{"compound": "wurtzite ZnO", "space_group": "P6_3mc", "system": "As_Zn center, charge +2, spin 1/2, about C3v symmetry, nucleus: O with 1 As at 1.79 Å and 3 Zn at 2.16 Å, 1.79 Å from the atom with the most spin", "method": "DD-PBE0 on HSE06 geometries", "remark": "this charge is never the stable one", "isotropic ¹⁷O hyperfine coupling a [MHz]": -78.1, "axial ¹⁷O hyperfine coupling b (A∥ = a + 2b) [MHz]": -11.4, "quadrupole coupling eQVzz/h of ¹⁷O [MHz]": -6.27, "net spin on the atom (in its Voronoi cell) [electrons]": 0.065}